First-principles data

- Ga5RuO4 in P-1: r2SCAN meta-GGA maximum local magnetic moment 0.25 μB, saturation magnetization 0.00 T, magnitude of the spin polarization at the Fermi level 0.00 %, FM stabilisation energy against the most favourable competing order -7 meV per magnetic atom
- Fe2NF3 in P21/c: r²SCAN+U maximum local magnetic moment 3.65 μB, saturation magnetization 0.00 T, FM stabilisation energy against the most favourable competing order -322 meV per magnetic atom